Computed values

hybrid DFT (HSE06) predicts that Mg on Si's site next to Mg on Si's site in 4H-SiC (P63mc) (remark: Mg_Si–Mg_Si(-4) may not be converged; Mg_Si–Mg_Si can rearrange into a lower defect) has a (3-/4-) thermodynamic transition level above the valence band edge of 2.63 eV and a (3-/4-) thermodynamic transition level below the conduction band edge of 0.51 eV.

r2SCAN+rVV10 gives the (101) surface of Sr2Bi (I4/mmm) (ending in half a plane of Sr over Sr and Bi) an E_surf of 0.6 J m-2.

RPA+ on r2SCAN's orbitals gives interstitial Mg (Mg_i) diffusion in monoclinic HfO2 (doubly positive) (remark: this method missed its lab check) an E_m in the (-1 0 2) plane of 2.91 eV.

r2SCAN with HSE06 band edges gives O vacancy in SrV2O6 (C2/m) (site 4i at 0.02 0 0.68, in the growth that favours it most) (remark: further charges may be stable; The perfect crystal gains by a distortion that a defect or a carrier set off in another calculation, so it is probably unstable at 0 K, and these numbers are for the undistorted form) an E_form (E_F at midgap) of 0.21 eV.

r2SCAN with HSE06 band edges gives Li on Mg's site in Ba3MgTa2O9 (P-3m1) (in the growth that favours it most) an E_f(q = +2, E_F = E_VBM) of 0.03 eV, an E_f(q = 0, E_F = E_VBM) of 1.23 eV and an E_f(q = -1, E_F = E_VBM) of 1.90 eV.

r2SCAN with HSE06 band edges gives Fe replacing Sc (Fe_Sc) in scheelite-type VScO4 (I4_1/a) (remark: further charges may be stable) a number of unpaired electrons in the +2 charge state of 3, a number of unpaired electrons in the 0 charge state of 5 and a number of unpaired electrons in the -1 charge state of 4.

r2SCAN+rVV10 with HSE06 band edges predicts that W replacing Nb (WNb) in NbLiCl6 (R-3) (optimal growth conditions for forming the defect) (remark: The perfect crystal gains by a distortion that a defect or a carrier set off in another calculation, so it is probably unstable at 0 K, and these numbers are for the undistorted form) has an E_form (E_F at midgap) of -0.45 eV.

r2SCAN+rVV10 with HSE06 band edges predicts that Co replacing Ge (CoGe) in Ge3TeSe2 (P3m1) (on the 1b lattice site, (x, y, z) = (1/3, 2/3, 0.32)) has a ZPL (e⁻ capture at q = 0) of 0.54 eV, a lattice relaxation energy for electron capture by the 0 charge state of 0.09 eV, an emission peak energy for radiative electron capture in charge state 0 of 0.45 eV and a full width at half maximum of the emission band at room temperature for electron capture at charge 0 of 0.16 eV.

hybrid DFT (HSE06) gives a Ga vacancy defect (VGa) in monoclinic Ga2CaO4 (on the 4e position, fractional coordinates 0.3, 0.1, 0.89) a (3+/+) thermodynamic transition level above the valence band edge of 1.50 eV, a (3+/+) thermodynamic transition level below the conduction band edge of 3.39 eV, a (+/-) thermodynamic transition level above the valence band edge of 1.90 eV, a (+/-) thermodynamic transition level below the conduction band edge of 2.98 eV, a (-/3-) thermodynamic transition level above the valence band edge of 2.94 eV and a (-/3-) thermodynamic transition level below the conduction band edge of 1.94 eV.

r2SCAN+rVV10 with HSE06 band edges predicts that Zr replacing Sb (ZrSb) in rhombohedral SbI3 has a ZPL (h⁺ capture at q = 0) of 1.77 eV, a Franck-Condon shift d_FC for capture of a hole by a center of charge 0 of 0.28 eV, an average phonon energy for hole capture in charge state 0 of 15 meV, a lower-bound Huang-Rhys factor for capture of a hole by the defect with charge 0 of 19.4, a classical NMP hole-capture barrier (initial charge state 0) of 1.97 eV and a luminescence band maximum for radiative capture of a hole by the defect with charge 0 of 1.49 eV.

r2SCAN with HSE06 band edges gives Mg replacing Tb (MgTb) in Cu3Tb3Sb4 (I-43d) (optimal growth conditions for forming the defect) an E_form (E_F at midgap) of 0.67 eV.

DFT (r2SCAN) gives the delafossite TaCuN2 (01-18) surface (outermost layer N, subsurface CuTa) an E_surf of 1.4 J m-2.